Crystal; Space group; System; Method; Remark; Result
loss of one H atom from adsorbed Ir(CH2CHCH2)3 to the Ir(211) surface, leaving Ir(CH2CHCH2)2(CH2CCH2)* and H*, at an oxygen precoverage of 7.7 atoms per nm²; -; 1.82 nm² cell; harmonic transition-state theory on RPBE//rev-vdW-DF2; may be too fast, as any rise to the separated fragments isn't counted; "log10(k_f/s⁻¹) at 200 °C -23.1; log10(k_f/s⁻¹) at 300 °C -17.0; log10(k_f/s⁻¹) at 400 °C -12.7; log10(s_r) at 300 °C, with s_r the reactive sticking coefficient without blocking by the layer -36.3"
molybdenum monocarbide; P-6m2; vacancy-mediated Mn diffusion, on Mo's site, paired with a vacancy of Mo; r²SCAN; -; "Bader charge on Mn in the most stable configuration 0.95 e; magnetic moment of the manganese atom in the minimum-energy configuration 0.67 μ_B; ground-state relaxation volume -6.6 Å^3; minimum Mn-C distance in the ground state 2.04 Å"
the reaction Si3H8* → SiH3SiH2SiH2* + H* on Si-terminated CoSi2(111) precovered with 3.6 CO per nm²; -; 1.12 nm² cell; harmonic transition-state theory on r²SCAN+rVV10//rev-vdW-DF2; the same calculation in rev-vdW-DF2 missed its lab check on clean surfaces' barriers; "log10(k_f/s⁻¹) at 200 °C 6.9; log10(k_f/s⁻¹) at 300 °C 7.8; log10(k_f/s⁻¹) at 400 °C 8.4; log10 of the reverse rate coefficient in s⁻¹ per surface site at 300 °C, for unit coverages of the reacting species 1.4; log10(s_r) at 300 °C, with s_r the reactive sticking coefficient without blocking by the layer -5.1"
product complex (PC) for SiF(OCH3)3 + CH3OH → Si(OCH3)4 + HF (protolysis, gas phase); -; singlet; ωB97X-D3(BJ); -; "Si–F distance (bond broken in the reaction) 3.71 Å; Mayer bond order (MBO) of the Si–F bond cleaved during the reaction 0.00; H–O distance (bond broken in the reaction) 1.62 Å; Mayer bond order (MBO) of the H–O bond cleaved during the reaction 0.10; Si–O distance (bond formed in the reaction) 1.65 Å; MBO of the Si–O bond that forms in the reaction 1.07"
antipolar orthorhombic (Pbca) HfO2 with La on 6.25% of the cation sites and H on 3.12% of the anion sites; -; stress-free, one quasi-random Hf30La2O62H2 cell; HSE06 on r²SCAN+rVV10 geometries; not checked against measurements; calculated bandgap energy (counting any defect levels) 5.68 eV
aqueous half-reaction [Cu(C6H15NO3)(H2O)]²⁺ + e⁻ ⇌ [Cu(C6H15NO3)(H2O)]⁺; -; ligand, in any protonation state: triethanolamine; LC-ωPBE-D3(BJ)/SMD//B3LYP-D4 with no outer waters and a literature proton hydration energy; "the same calculation in ωB97M-V/SMD missed its lab check; the method's mean absolute error on like measurements is 0.44 V; a structure keeps a stray imaginary mode"; standard redox potential (vs. SHE) 0.28 V
bare Ru(0001); -; "band of the rock of CH3 bonded to C (the highest in wavenumber of 4 such; one mode per cell) at the reacting site after the step AlMe2(OiPr) → AlMe(OiPr)* + Me*, 1.0 nm² cell"; rev-vdW-DF2; "not checked against measurements; the product may have lower forms"; surface-normal component of the infrared intensity per cell 1.3 km/mol
amorphous In-Zn-O with In:Zn = 1:2; -; "O atom (bonded to 2 In and 2 Zn; 3.94 Å from the defect) at interstitial H (charge -1; as a hydroxyl; nearest metals Zn at 2.5 Å, Zn at 2.6 Å, Zn at 2.6 Å, In at 2.7 Å and In at 2.7 Å)"; HSE06 on r²SCAN geometries; "such values missed their lab check; a learned potential made the glass; it may ionize in a larger cell; metals trap two of the electrons, and in HSE06 such forms are almost never as stable as charge +1; includes a lasting rearrangement of the glass"; ¹⁷O quadrupolar coupling constant C_Q -1.11 MHz
Mo(110)/w-Al0.67Sc0.33N(0001)/Mo(110) capacitor in short circuit; -; 8 cation planes thick, ordered alloy with zigzag chains of the rarer cation, bcc Mo strained to fit the film, single domain, with Y in place of all the outermost cations at its top interface, at the bottom electrode; spin-polarized r²SCAN+rVV10 on geometries relaxed without spin; "the same calculation in r2SCAN+rVV10 missed its lab check; an interface reacted; carriers spilled into the film in r2SCAN+rVV10, so barriers and fields reflect a pinned band edge, not the interface; includes any change in the interface's bonding"; change in electron Schottky barrier height on polarization reversal (P away from minus toward the electrode) -0.55 eV
adsorbed HCN → adsorbed CH + adsorbed N on η2-CuAl(001) with Al/Cu termination, lattice axes labelled so that b < c < a; -; -; harmonic transition-state theory on r²SCAN+rVV10//rev-vdW-DF2; "the same calculation in rev-vdW-DF2 missed its lab check on barriers; the barrier may be too low, as DFT didn't follow the whole path"; "log10(k_f/s⁻¹) at 200 °C -4.6; log10(k_f/s⁻¹) at 300 °C -1.5; log10(k_f/s⁻¹) at 400 °C 0.6; log10 of the reverse rate coefficient in s⁻¹ per surface site at 300 °C, for unit coverages of the reacting species -4.5; log₁₀ of the surface reaction probability per collision from the gas phase at 300 °C -6.6"
P_Ta in a-Ta50Si20N30; -; mean over sites; RPBE on r²SCAN geometries; "not checked against measurements; a learned potential made the glass; some hops don't start from their lowest state; some hops differ from the host atom's; only 2 sites gave a value; sites were chosen for an easy hop of the host's atom"; "vacancy binding energy, E_b, with a neighbouring Ta vacancy (positive if attractive) 0.09 eV; ΔE_a vs Ta self-diffusion, vacancy hop (barrier difference − binding) -1.54 eV"
amorphous In-Zn-O with In:Zn = 5:1; -; "O atom (bonded to 3 In; 2.87 Å from the defect) at an O vacancy holding two H (charge +2; as one H on metal and a hydroxyl; the missing O was bonded to 3 In; nearest metals In at 1.9 Å, In at 2.2 Å, In at 2.7 Å, In at 3.1 Å and In at 3.3 Å)"; r²SCAN; "not checked against measurements; a learned potential made the glass; without the cell's charged background, about 0.2 eV higher per unit of positive charge; with the core hole its sign may differ"; "O 1s binding energy shift in the initial-state approximation, relative to the O mean in the pristine film -0.31 eV; O 1s binding energy shift in the initial-state approximation, relative to the same atom without the defect 0.02 eV"
amorphous In-Zn-O with In:Zn = 2:1; -; "In atom (bonded to 6 O; 3.78 Å from the defect) at interstitial H (charge -1; as a hydroxyl; nearest metals In at 2.6 Å, In at 2.8 Å, In at 2.8 Å, In at 2.8 Å and In at 3.2 Å)"; LAK on r²SCAN geometries; "such values missed their lab check, which had only other elements; a learned potential made the glass; it may ionize in a larger cell; metals trap two of the electrons, and in HSE06 such forms are almost never as stable as charge +1; includes a lasting rearrangement of the glass"; ¹¹⁵In NQCC (C_Q) 150 MHz
In-Ga-Zn oxide (amorphous, 2:3:1 metal atomic ratio); -; "O atom (of a hydroxyl; neighbours Ga at 1.89 Å (which has 5 O), In at 2.10 Å (6 O), Zn at 2.27 Å (5 O); H at 0.990 Å; 0.99 Å from the defect) at interstitial H (charge +1; as a hydroxyl; nearest metals Ga at 2.4 Å, Ga at 2.5 Å, Ga at 2.6 Å, In at 2.8 Å and Zn at 2.8 Å)"; LAK with a full core hole on r²SCAN geometries; "such values missed their lab check; a learned potential made the glass"; "defect-induced shift of the same atom's O K-edge onset 1.49 eV; E_centroid(with defect) − E_centroid(without defect) for the same atom's O K-edge absorption 1.10 eV"
iridium monosilicide; Pnma; bound Cl–vacancy pair, with the vacancy on the Si site,, Cl next to 6 Ir and 2 Si; r²SCAN; -; "lowest of the three local vibrational mode energies of Cl (host atoms fixed) 23 meV; intermediate ħω of the three localized Cl modes in a rigid host lattice 26 meV; highest vibrational mode energy ħω of Cl (host atoms fixed) 26 meV"
Al3Ta ALD (thermal, substrate: Al-terminated Al3Ta(110), pulse 1: Ta((CH3)3CN)(N(CH3)2)3, pulse 2: Al(C2H5)3); -; doses: 10 Pa for 2 s then 100 Pa for 10 s, with 5 s purges; a mean-field microkinetic model on optB88-vdW//rev-vdW-DF2 (worse than guessing on published processes); "this model missed its lab check; growth from the precursor alone may be false; the model has no sink for the precursor's carbon, so any that stays limits growth; saturation is unsure, as dense layers rebuild the surface; the cycles deposit an excess of the co-reactant's metal, with solid AlN favoured; the co-reactant alone keeps depositing its own metal; not yet steady"; "net number of Al atoms deposited per unit area per cycle at 300 °C 44 atoms/nm²; net number of Ta atoms deposited per unit area per cycle at 300 °C 0.024 atoms/nm²"
amorphous Ga-Zn-O with Ga:Zn = 1:1; -; "O atom (bonded to 1 Ga and 3 Zn; 3.36 Å from the defect) at an O vacancy (charge +2; the missing O was bonded to 1 Ga and 2 Zn; nearest metals Zn at 1.9 Å, Ga at 2.4 Å, Zn at 2.4 Å, Ga at 2.7 Å and Zn at 2.8 Å)"; r²SCAN; "such values missed their lab check; a learned potential made the glass"; "¹⁷O quadrupolar coupling constant C_Q -1.31 MHz; quadrupole asymmetry parameter η 0.86"
NbI5 adsorbed on Si-terminated NbSi2(10-12) precovered with 13.7 Si per nm²; -; 1.53 nm² cell; rev-vdW-DF2; "this method missed its lab check on clean surfaces; the surface itself rearranges; an adsorbed state may be short-lived; it may split as it lands; the layer has a lower arrangement that the search missed"; ΔE_ads relative to the clean surface (positive = weaker adsorption) 0.84 eV
titanium(IV) carbide; Fm-3m; bound I–vacancy pair, with the vacancy on the Ti site,, I next to 6 C, including the vacancy's formation, I taken from I2 gas, removed Ti referred to the pure element; r²SCAN+rVV10 on rescaled r²SCAN geometries; not checked against measurements; "solution energy without ZPE correction 10.08 eV; zero-point-corrected dissolution energy (zero-point term from r²SCAN) 10.10 eV"
the aqueous cleavage of the Si-N bond of SiF3-NHBH2 (a cluster model of SiBN) by acid hydrolysis with H3O⁺; -; 3 further explicit waters, etchant at 1 mol/L, associative path; ωB97M-V/SMD//B3LYP-D4; "this method missed its lab check; probably too high, as the hydronium must stay beside the bond; ωB97M-V's Si-N barriers are far below those from measured etch rates"; "Gibbs free energy barrier at 25 °C (largest rise from the reactants or any preceding minimum) 88.4 kJ mol⁻¹; log10 k (Eyring, per bond, k in s⁻¹, 25 °C, 1 M etchant) -2.7; per-bond log_10(k_TST/L mol⁻¹ s⁻¹) at 25 °C in the dilute limit -2.7"
wurtzite gallium mononitride; -; Ga-site Cu, neutral, 2 unpaired electrons, 1e20 defects/cm³, averaged over directions; PBEsol (partly with r²SCAN force constants) + T-matrix and Boltzmann transport; "the same calculation in r2SCAN missed its lab check; leaves out scattering by the defect's spin or reorientation; rough, as its electronic state depends on the k-points; sensitive to a small gap between the defect's levels"; "lattice thermal conductivity at room temperature with a boundary scattering length of 20 nm 16.0 W/m·K; lattice thermal conductivity at room temperature with a boundary scattering length of 100 nm 33.0 W/m·K; lattice thermal conductivity at room temperature with a boundary scattering length of 1000 nm 50.9 W/m·K"
HCl-mediated splitting of the Ti–O bond in the TiF3-OSi(OH)3 cluster model of titanium silicate in aqueous media; -; 3 further explicit waters, etchant at 1 mol/L, its parts already together, a path on which the metal first binds the new group; PBE0-D3(BJ)/SMD//B3LYP-D4; "this method missed its lab check; no saddle was found, so a constrained structure stands in for it; includes the metal's uptake of water; the metal may hold too few waters; forms with a further bridge, which can be much lower, were left out"; G(TS3, Ti-O breaking) − ΣG(isolated reactants) at 25 °C 13.0 kJ mol⁻¹
cubic boron monoarsenide; F-43m; interstitial Cl diffusion, path: the lowest for long-range travel, charge -1; HSE06; not checked against measurements; "migration energy ΔE_m 1.70 eV; activation volume for migration (positive when the barrier increases with pressure) -1.3 Å^3; rate of change of the diffusion barrier with equibiaxial tensile strain in the (001) plane, lowest value over orientations -29 meV/%; maximum ∂E_m/∂ε_biax over orientations, (001) plane, tensile strain positive 112 meV/%; lowest (signed) strain coefficient of the migration energy among orientations, under uniaxial tension along [110] -32 meV/%; largest (most positive) strain coefficient of the migration energy among orientations, under uniaxial tension along [110] 142 meV/%"
amorphous In-Ga-O with In:Ga = 1:2; -; "O atom (neighbours Ga at 1.80 Å (which has 4 O), Ga at 1.92 Å (4 O), In at 2.22 Å (6 O); 3.12 Å from the defect) at an O vacancy (charge 0; the missing O was bonded to 3 Ga; nearest metals Ga at 1.5 Å, Ga at 1.6 Å, Ga at 2.6 Å, In at 3.1 Å and Ga at 3.4 Å)"; LAK on r²SCAN geometries; "such values missed their lab check; a learned potential made the glass"; "¹⁷O quadrupolar coupling constant C_Q -4.19 MHz; quadrupole asymmetry parameter η 0.71"